FePtAu4 in C2/m
functional: DFT (PBEsol)
total magnetic moment per atom: 0.5 Bohr magnetons per atom

monoclinic gadolinium oxyorthosilicate
functional: DFT (PBEsol)
maximum atom-resolved spin moment: 6.872 Bohr magnetons

TiPd14Sn in P4/mmm, neutral Pd vacancy (site 5 of 5), 32-atom host supercell
functional: r2SCAN meta-GGA
D(E) averaged from about 0.4 eV below to about 0.4 eV above EF: 0.894 states/eV per atom

Sn3AsTe2(1 1 0) surface in I4/mmm, 12.1 Å thick film
functional: DFT (PBEsol)
remark: doubtful
D(E) averaged from about 0.2 eV below to about 0.2 eV above EF: 0.446 states/eV per atom